DFT results

Crystal & Symmetry & Case & Method & Calculated lowest direct band-gap energy E_dir [eV] \\
\hline
MgHgZn2Te4 & P3m1 & biaxial ε∥ = -3%, (0001) plane & revTPSS & 0.605 \\